Computed values

Formula	Space group	System	Functional	Remark	Result
BaPd<sub>3</sub>Ga<sub>2</sub>	P6/mmm	Si<sub>Ga</sub>, 1/12 substitution	GGA-PBEsol	-	density of states within about 0.4 eV of the Fermi energy 0.364 states/eV per atom
MgLa<sub>2</sub>Al (1 1 0) surface	Fm-3m	10.8 Å slab	GGA-PBEsol	-	work function Φ 3.10 eV
Ag2In3	P4/mbm	(100) surface, 11.2 Å film	HSE	-	theoretical VBM–CBM gap 0.00 eV
Ga7N2P3As2	P1	C substituting for N (site 2 of 2), 1 in 4	HSE	doubtful	substitution energy E<sub>sub</sub> 1.90 eV
CaGa<sub>4</sub>O<sub>7</sub>	C2/c	Mo<sub>Ca</sub>, 1/4 substitution	r2SCAN+rVV10	-	net spin magnetic moment per cell 3.96 Bohr magnetons; largest local spin magnetic moment μ<sub>spin</sub> 2.523 Bohr magnetons
LaPtGe<sub>3</sub> (1 0 0) surface	P2/m	4.2 Å slab	rev-vdW-DF2	doubtful: it includes the strain energy of another functional's geometry	surface energy γ 1.09 J m-2
Ba2CuO3	Immm	Zn substituting for Cu, 1 in 5	HSE	doubtful: the cells may differ in a second way, such as a distortion that only some of them made, so their differences needn't come from the stated change	density of states within about 0.4 eV of the Fermi energy 0.042 states/eV per atom
CsMnBiCl<sub>6</sub> (11-20) surface	P312	6.8 Å slab	HISS	-	electron affinity χ 2.90 eV
RuCo2PtAl4	-	(11-20) film, about 8 Å thick ({110} on the underlying cubic axes), with Ga for the outermost Al	r²SCAN	doubtful	density of states within about 0.2 eV of the Fermi energy 0.514 states/eV per atom
CaLaPd<sub>4</sub>Ga<sub>2</sub>	-	(11-20) slab, about 9 Å thick, with barium in place of the outermost calcium	v2-sregTM	-	work function Φ 3.14 eV
Sc<sub>2</sub>In<sub>2</sub>GaN<sub>5</sub> (1 1 0) surface	C2/m	12.1 Å slab	AM05	doubtful: it includes the strain energy of another functional's geometry	surface energy γ 2.01 J m-2
Cs<sub>2</sub>ThCl<sub>6</sub>	Fm-3m	-	r²SCAN	-	unit-cell parameter a 10.83 Å
Sc<sub>2</sub>V<sub>2</sub>O<sub>7</sub>	C2/m	Ti<sub>Sc</sub>, 1/6 substitution	r²SCAN	-	net spin magnetic moment per cell 7 Bohr magnetons; largest local spin magnetic moment μ<sub>spin</sub> 0.987 Bohr magnetons
La<sub>2</sub>TaNbO<sub>8</sub>	P2	Zr<sub>La</sub> (site 1 of 2), 1/4 substitution	r2SCAN+rVV10	-	theoretical largest energy gap near the Fermi level 3.099 eV; theoretical HOMO-LUMO energy gap ΔE<sub>HL</sub> 0.425 eV
MgCd<sub>3</sub>S<sub>2</sub>Se<sub>2</sub> (11-20) surface	R3m	8.4 Å slab	AM05	doubtful: it includes the strain energy of another functional's geometry	surface energy γ 0.39 J m-2
CdPSe<sub>2</sub>S	-	Br<sub>Se</sub> in a sheet, 1/12 substitution	DFT-LDA	doubtful	work function Φ 5.31 eV
V<sub>5</sub>RuGa<sub>2</sub>	P-4m2	Nb<sub>V</sub> (site 1 of 2), 1/20 substitution	r2SCAN+rVV10	-	density of states within about 0.4 eV of the Fermi energy 0.947 states/eV per atom
AuAs2F12	P-1	Se substituting for F (site 5 of 6), 1 in 24	HSE06+D3(BJ)	doubtful: it includes the strain energy of another functional's geometry	substitution energy E<sub>sub</sub> 2.25 eV
CrNi<sub>5</sub> (1 0 1) surface	P4/mmm	9.5 Å slab	DFT-LDA	doubtful	spin polarization around the Fermi energy -45.94 %
Ti<sub>2</sub>CrZn (1 1 0) surface	P4/mmm	8.7 Å slab	GGA-PBEsol	-	work function Φ 4.51 eV
Hf<sub>2</sub>Nb<sub>3</sub>TiC<sub>6</sub> (1 0 0) surface	C2/m	4.8 Å slab	BEEF-vdW	doubtful: it includes the strain energy of another functional's geometry	surface energy γ 3.53 J m-2
HfZr<sub>2</sub>S<sub>4</sub>Se<sub>2</sub>	P-3m1	Br<sub>Se</sub>, 1/8 substitution	r2SCAN+D3(BJ)	doubtful	theoretical largest energy gap near the Fermi level 0.704 eV
TiCo6Al5	Cmmm	-	MACE-MPA-0 (machine-learned potential)	-	modulus of rigidity (Hill average) 105.7 GPa; Young's modulus (Voigt–Reuss–Hill average) 267.5 GPa; Poisson's ratio from the Hill-averaged bulk and shear moduli 0.265; longitudinal wave velocity of the polycrystalline aggregate 7.276 km/s; polycrystalline transverse sound velocity 4.112 km/s; Debye temperature (elastic) 596.9 K
PdGeS<sub>2</sub>Se	C2/m	-	DSH	-	theoretical VBM–CBM gap 2.41 eV
Mo<sub>3</sub>Al<sub>2</sub>C	P4<sub>1</sub>32	Cd<sub>Mo</sub>, 1/12 substitution	HSE	doubtful: it includes the strain energy of another functional's geometry	substitution energy E<sub>sub</sub> 2.15 eV
YRhZn<sub>3</sub>Cd	R3m	-	GGA-PBEsol	-	bulk modulus 105 GPa
Hg<sub>2</sub>PoTe	P4/mmm	-	r²SCAN	-	bulk modulus 51 GPa
Cd4HgSSe4	Imm2	(100) surface, 8.6 Å film	GGA-PBEsol	-	electron affinity χ 4.50 eV
ZrIBr<sub>2</sub>	Amm2	V<sub>Br</sub><sup>0</sup> (site 1 of 3), 32 atoms/cell	rVV10	-	density of states within about 0.4 eV of the Fermi energy 0.695 states/eV per atom
TaIrRh (10-10) surface	P6<sub>3</sub>/mmc	3.8 Å slab	r²SCAN	-	density of states within about 0.2 eV of the Fermi energy 0.777 states/eV per atom
InGaZnO4	R3m	Nb substituting for Zn, 1 in 4	r²SCAN	doubtful: the moment doesn't fit the electron count, so bands are partly filled on this k-mesh	net spin magnetic moment per cell 1.905 Bohr magnetons; largest local spin magnetic moment μ<sub>spin</sub> 1.065 Bohr magnetons
Sr<sub>2</sub>CaP<sub>4</sub> (0 1 0) surface	Fdd2	4.3 Å slab	GGA-PBEsol	-	surface energy γ 0.60 J m-2